Simulation summary

compound & symmetry & functional & elastic constant C44 [GPa] & Poisson's ratio (Hill average) & longitudinal speed of sound in a polycrystal [km/s] & transverse speed of sound in a polycrystal [km/s] & elastic Debye temperature [K] \\
\hline
LaNb2Ru3 & P4/mmm & SevenNet-0 (machine-learned potential) & 3.42 & 0.460 & 4.390 & 1.198 & 155.2 \\